zinc sulfide (space group P4_2/mnm) | r2SCAN | shear modulus G 22 GPa | Young's modulus E 61 GPa; vs experiment: ZnS (cubic, F-43m): shear modulus = 31.5 GPa; ZnS (phase not stated): Young's modulus = 74.5 GPa (CVD)
InS (space group P63/mmc) | r2SCAN+rVV10 | shear modulus G 17 GPa | Young's modulus E 44 GPa
CsRbMgGeTe4 (space group I222) | r2SCAN+rVV10 | shear modulus G 11 GPa | Young's modulus E 28 GPa
MgNi3O4 (space group Pm-3m) | r2SCAN+U | shear modulus G 116 GPa | Young's modulus E 292 GPa
Nb3TeIBr3Cl3 (space group Cm) | r2SCAN+rVV10 | shear modulus G 14 GPa | Young's modulus E 36 GPa
CaY2S3 (space group P-3m1) | r2SCAN | shear modulus G 49 GPa | Young's modulus E 122 GPa
Ga6ON5 (space group R3m) | r2SCAN | shear modulus G 100 GPa | Young's modulus E 255 GPa
Ag2GaNbO2(AsO4)2 (space group Pna2_1) | r2SCAN+rVV10 | shear modulus G 38 GPa | Young's modulus E 95 GPa